Simulation summary

| crystal | space group | functional | main component Vzz of the EFG tensor at Te [×10²¹ V/m²] | EFG asymmetry parameter η at the Te site | main component Vzz of the EFG tensor at Br [×10²¹ V/m²] | EFG asymmetry parameter η at the Br site | magnitude of e²qQ/h at the Br site [MHz] | highest Br NQR frequency [MHz] |
|---|---|---|---|---|---|---|---|---|
| TeI3Br | Pmn21 | r2SCAN+rVV10 | -37.6 | 0.79 | 59.5 | 0.01 | 444 | 222 |